DFT results

With DFT-PBEsol, we obtain for Li$_2$YScTe$_4$ (Cmmm) an E − E(P2/m ordering) of 87.92 meV atom⁻¹.
With r²SCAN-L, we obtain for SrCd$_2$YTe$_4$ (Imma) (Imma ordering, 46% unlike pairs) (remark: doubtful: it includes the strain energy of another functional's geometry) an E − E(P2/m ordering) of 0.250 meV atom⁻¹.